Simulation summary

We ran r2SCAN on tetragonal Rh2NbGa (I4/mmm) and found that its enthalpy of formation is -0.69 eV per atom.

We ran r2SCAN+rVV10 on rhombohedral BiCuP2S6 (R-3) and found that its enthalpy of formation is -0.35 eV per atom.

When monoclinic CsI4 (P21/c) is calculated with r2SCAN+rVV10, the enthalpy of formation is -0.77 eV per atom.

We ran r2SCAN on orthorhombic Ni2Se (Cmcm) and found that its enthalpy of formation is -0.19 eV per atom.

When beta-Li3VO4 is calculated with r2SCAN+rVV10, the enthalpy of formation is -2.59 eV per atom.

We ran HSE06 on orthorhombic Li2SiOS2 (Cmc21) and found that its enthalpy of formation is -1.67 eV per atom.

When orthorhombic MnRu6Si5 (Cmmm) is calculated with r2SCAN, the enthalpy of formation is -0.63 eV per atom.

We ran r2SCAN on trigonal La3MoSi6O18 (P3) and found that its enthalpy of formation is -3.11 eV per atom.

We ran r2SCAN on Sr3AlGe2 (Pnma) and found that its enthalpy of formation is -0.59 eV per atom.

We ran r2SCAN on monoclinic CuIn5Te8 (C2) and found that its enthalpy of formation is -0.44 eV per atom.

When monoclinic GdMoO4F (P21/c) is calculated with r2SCAN, the enthalpy of formation is -3.03 eV per atom.

We ran r2SCAN on tetragonal Y3Te4 (I4/mmm) and found that its enthalpy of formation is -1.64 eV per atom.

When monoclinic Mg3V2O8 (C2/m) is calculated with r2SCAN, the enthalpy of formation is -2.72 eV per atom.

We ran r2SCAN on Tc3Fe13 (Amm2) and found that its enthalpy of formation is 0.06 eV per atom.

When orthorhombic Er2TeS2 (Pnma) is calculated with r2SCAN+rVV10, the enthalpy of formation is -2.09 eV per atom.

We ran r2SCAN on monoclinic Mo2SbS2 (C2/m) and found that its enthalpy of formation is -0.45 eV per atom.

When HfZrC2 (P4/mmm) is calculated with r2SCAN+rVV10, the enthalpy of formation is -1.07 eV per atom.

We ran r2SCAN on Hf2TlN (P63/mmc) and found that its enthalpy of formation is -1.00 eV per atom.

We ran r2SCAN on monoclinic Co15AgB16 (Cm) and found that its enthalpy of formation is -0.18 eV per atom.

When Ni2Pt3 (I4/mmm) is calculated with r2SCAN, the enthalpy of formation is -0.12 eV per atom.

We ran r2SCAN on monoclinic ordered MgSnAs0.5P1.5 (C2) and found that its enthalpy of formation is -0.41 eV per atom.

We ran r2SCAN+rVV10 on orthorhombic PbTeSe3 (Pnma) and found that its enthalpy of formation is -0.20 eV per atom.

We ran r2SCANh on Ba8CuZn7As8F8 (I-4m2) and found that its enthalpy of formation is -2.13 eV per atom.

We ran PBEsol on NiAs-type ScTe (P63/mmc) and found that its enthalpy of formation is -1.23 eV per atom.